First-principles data

Q: What does TASK give for an O vacancy with 2 La in place of 2 Hf beside it near the interface of amorphous HfO2 on monolayer MoS2 (1.1 Å deep in a-HfO<sub>2</sub>, measured from interface 1) (remark: one site in one model; the defect moves or rebonds away from this site; a nearby site is lower; a lower state of another sort isn't counted; includes a wider rearrangement of the stack; the same calculation in HSE06 missed its lab check)?
A: The trap energy above the valence band of 1L MoS<sub>2</sub>, +1/0 transition is 0.83 eV.

Q: What does r2SCAN+rVV10 give for an extra hydrogen atom in an interstitial position near the boundary between Al<sub>2</sub>O<sub>3</sub> (amorphous) and MoS<sub>2</sub> (monolayer) (monolayer MoS<sub>2</sub>, 0.4 Å from interface 2, O CN = 1 at q = +1, Al CN = 1 at q = -1) (remark: one site in one model; not converged with the cell's size; its depth differs with its charge; the same calculation in HSE06 missed its lab check)?
A: The trap energy above the valence band of 1L MoS<sub>2</sub>, +1/-1 transition is 1.58 eV.